(101) face of α-cristobalite (SiO$_2$) bearing 4.9 single silanols (≡Si–OH) per square nanometre, reaction Sn-O-H* + ZrCl4 → Sn-O-ZrCl3* + HCl (next cycle's ligand exchange; following O-H* + SnCl4 → O-SnCl3* + HCl and then O-SnCl3* + H2O → O-SnCl2(OH)* + HCl and then O-SnCl2(OH)* + H2O → O-SnCl(OH)2* + HCl and then O-SnCl(OH)2* + H2O → O-Sn(OH)3* + HCl; the grafted Sn is bonded to one O and one OH of the surface), cell area 1.63 nm²
functional: r2SCAN+rVV10
remark: the starting surface has a lower form
highest occupied level of the slab (before the step, relative to vacuum): -7.86 eV
lowest unoccupied level of the slab (before the step, relative to vacuum): -2.91 eV
change in the cell's outward dipole (at the transition state, from the surface before the step): -0.55 e Å